Simulation summary

Q: What does r2SCAN+U give for Be2CoF6 (space group C2/c)?
A: The heat of formation is -3.11 eV atom⁻¹.

Q: What does r2SCAN+rVV10 give for LiNd₂RbSe₄ (space group Cmcm, #63)?
A: The heat of formation is -1.98 eV atom⁻¹.

Q: What does r2SCAN give for HfMoN₄Rb₂ (space group I4̄, #82)?
A: The heat of formation is -0.93 eV atom⁻¹.

Q: What does r2SCAN give for FeIr₉Sc₂ (space group P4/mmm, #123)?
A: The heat of formation is -0.47 eV atom⁻¹.

Task: estimate the r2SCAN+rVV10 result for BiNd₃S₈Tl₄ (space group R3̄m, #166).
Answer: heat of formation -1.39 eV atom⁻¹

Q: What does r2SCAN give for AcGaO₃ (space group Pm3̄m, #221)?
A: The heat of formation is -2.96 eV atom⁻¹.

Q: What does r2SCAN give for Mg₃Rh₂Sr (space group P6/mmm, #191)?
A: The heat of formation is -0.35 eV atom⁻¹.

Task: estimate the r2SCAN result for PdPt₂Pu (space group P4/mmm, #123).
Answer: heat of formation -0.86 eV atom⁻¹

Task: estimate the r2SCAN result for NbTi₂ (space group Pmmn, #59).
Answer: heat of formation 0.08 eV atom⁻¹

Task: estimate the r2SCAN result for As₃InLa₂Ni₄ (space group P4̄m2, #115).
Answer: heat of formation -0.80 eV atom⁻¹

Task: estimate the r2SCAN result for CaCo₂Ga₂ (space group P4/nmm, #129).
Answer: heat of formation -0.15 eV atom⁻¹

Q: What does r2SCAN give for Hf2TiNi3PdAs4 (space group Pm)?
A: The heat of formation is -0.79 eV atom⁻¹.

Task: estimate the r2SCAN result for Pt6Zn5In (space group Immm).
Answer: heat of formation -0.60 eV atom⁻¹

Q: What does r2SCAN give for Rh5Ir (space group C2/m)?
A: The heat of formation is -0.01 eV atom⁻¹.

Task: estimate the r2SCAN result for HgNa₅S₃ (space group C2/c, #15).
Answer: heat of formation -1.04 eV atom⁻¹

Task: estimate the r2SCAN result for La2CoRh3As4 (space group P-4m2).
Answer: heat of formation -0.98 eV atom⁻¹

Task: estimate the r2SCAN result for In₈Mg₃Sr₃ (space group Immm, #71).
Answer: heat of formation -0.44 eV atom⁻¹

Q: What does r2SCAN give for Fe₃Pd₂Rh (space group Cmmm, #65)?
A: The heat of formation is -0.12 eV atom⁻¹.

Task: estimate the r2SCAN result for Mg2Mn12P7 (space group P-6).
Answer: heat of formation -0.55 eV atom⁻¹

Task: estimate the r2SCAN result for CrPt₃V (space group C2/c, #15).
Answer: heat of formation -0.50 eV atom⁻¹

Task: estimate the r2SCAN+rVV10 result for BiGeS₄Tl (space group P2₁/c, #14).
Answer: heat of formation -0.48 eV atom⁻¹

Q: What does r2SCAN give for Au₄PtY₅ (space group P4/mmm, #123)?
A: The heat of formation is -0.99 eV atom⁻¹.

Q: What does r2SCAN+rVV10 give for LaAsSe (space group Pnma)?
A: The heat of formation is -1.80 eV atom⁻¹.

Task: estimate the r2SCAN result for RhPd2Al3 (space group P-3m1).
Answer: heat of formation -0.94 eV atom⁻¹

Q: What does r2SCAN+rVV10 give for Cs₃LaSe₆Y₂ (space group C2/m, #12)?
A: The heat of formation is -2.06 eV atom⁻¹.

Q: What does r2SCAN give for Au₇Sc₂Zn₁₂ (space group P3̄, #147)?
A: The heat of formation is -0.32 eV atom⁻¹.

Q: What does r2SCAN give for 2H-CuInO₂ (space group P6₃/mmc, #194)?
A: The heat of formation is -1.33 eV atom⁻¹.

Task: estimate the r2SCAN result for Ag₅BrCl₅ (space group C2/m, #12).
Answer: heat of formation -0.59 eV atom⁻¹

Q: What does r2SCAN+rVV10 give for C₆H₈CdN₁₀O₂ (space group Fdd2, #43)?
A: The heat of formation is -0.16 eV atom⁻¹.

Task: estimate the r2SCAN result for CoNi (space group C2/m, #12).
Answer: heat of formation 0.01 eV atom⁻¹

Q: What does r2SCAN give for AlGaSnTa₅ (space group Fmmm, #69)?
A: The heat of formation is -0.23 eV atom⁻¹.

Q: What does r2SCAN give for Al₃Co₃Si (space group R3̄m, #166)?
A: The heat of formation is -0.41 eV atom⁻¹.